Calculated properties

At the rev-vdW-DF2 level, ferromagnetic Ni(100) with one Ni atom at a depth of 1.7 Å replaced by Ag shows a Δz of Ag from the topmost clean-surface atoms (positive outward) of -1.63 Å, an Ag displacement from the ideal lattice site of 0.06 Å, a r(Ag–nearest Ni) of 2.51 Å, a QTAIM charge of Ag of -0.14 e, a change in the total magnetic moment of the slab of -0.9 μ_B and a maximum host-atom displacement Δr_max of 0.15 Å.